Computed values

* hafnium boride (HfB₂) in P6/mmm, no. 191, Hᵢ migration, (001) in-plane diffusion, highest-lying saddle configuration, hydrogen neighboured by 2 B: r²SCAN closest H-B contact 1.33 Å, H offset from the nearest ideal B position 1.22 Å, hydrogen hopping distance 1.01 Å